Computed values

Within DFT-r2SCAN, an O atom (bonded to 1 In and 2 Ga; 2.75 Å from the defect) at an O vacancy holding one H (charge -1; as H on metal; the missing O was bonded to 1 In, 1 Ga and 1 Zn; nearest metals In at 1.6 Å, Ga at 1.7 Å, Zn at 2.5 Å, Zn at 2.7 Å and Ga at 3.7 Å) in amorphous InGaZnO4 (remark: not checked against measurements; a learned potential made the glass; metals trap two of the electrons, and in HSE06 such forms are almost never as stable as charge +1; without the cell's charged background, about 0.2 eV higher per unit of positive charge; with the core hole its sign may differ) is found to have an initial-state O 1s binding-energy shift (relative to its element's mean in the defect-free film) of -0.10 eV and an initial-state O 1s binding-energy shift (relative to the same atom without the defect) of -0.13 eV.